DFT results

compound  symmetry  functional  result
LaGaAl  I4₁md  r2SCAN meta-GGA  density 5.31 g/cm³; energy above competing phases 17 meV/atom; cohesive energy 4.13 eV/atom; states at Fermi level 0.61 per eV per atom
KLiN₂  P4₂/mmc  DFT (PBE)  energy of formation 0.02 eV per atom
RbMn₃CrO₈  R-3m  r2SCAN+rVV10  energy of formation -2.17 eV per atom
CuAuI₄  P2/c  DFT (PBE)  density 5.32 g/cm³; energy above competing phases 4 meV/atom; cohesive energy 2.06 eV/atom; states at Fermi level 0.19 per eV per atom